- interstitial H in amorphous In-Al-Zn oxide (In:Al:Zn = 3:1:2), charge +1, as a hydroxyl whose O is bonded to Zn at 1.99 Å, In at 2.23 Å, In at 2.50 Å, with the next O 2.63 Å from H: r2SCAN (remark: a learned potential made the glass; this method's wavenumbers just missed their lab check) harmonic O-H stretch wavenumber 3658 cm-1, O-H bond length 0.971 Å, Bader charge of H 0.59 e
- interstitial hydrogen in amorphous gallium tin oxide (Ga:Sn = 1:1), charge -1, as a hydroxyl whose O is bonded to Sn at 2.01 Å, Sn at 2.13 Å, with the next O 1.8 Å from H: r2SCAN (remark: a learned potential made the glass; this method's wavenumbers just missed their lab check) harmonic O-H stretch wavenumber 3490 cm-1, O-H bond length 0.978 Å, Bader charge of H 0.61 e
- interstitial hydrogen in amorphous indium tungsten oxide (In:W = 5:1), charge +1, as a hydroxyl whose O is bonded to In at 2.14 Å, In at 2.27 Å, In at 2.30 Å, with the next O 1.98 Å from H: r2SCAN (remark: a learned potential made the glass; this method's wavenumbers just missed their lab check) harmonic O-H stretch wavenumber 3544 cm-1, O-H bond length 0.975 Å, Bader charge of H 0.61 e